Calculated properties

TiMo3 (Immm) / PET-OMAD-S (machine-learned potential) / atomic volume 15.3 A^3/atom
Hf3Cu2Zn3 (P-62m), neutral Xe in an interstitial position (Xe_i), 24-atom cell, chemical potentials of the pure elements / HSE (remark: doubtful: it includes the strain energy of another functional's geometry) / defect formation enthalpy ΔHf 6.16 eV
Ba2Pd6SiAs (R-3m), (11-20) facet, thickness t = 10.0 Å / HSE / calculated electronic band gap 0.00 eV
CoPt3Ni2 (C2/m) / HSE / calculated electronic band gap 0.00 eV